First-principles data

formula  case  theory  remark  binding energy relative to the solute's most stable bulk Ru site, negative when bound [eV]
N atom occupying a grain-boundary interstice in hcp Ru, asymmetric 70° boundary, (10 -6 -4 1)/(8 -6 -2 -9)  MLFF-screened site, rank 16 out of 130 counting from the most stable, areal solute concentration 0.99 atoms/nm²  RPBE  not checked against measurements  -1.43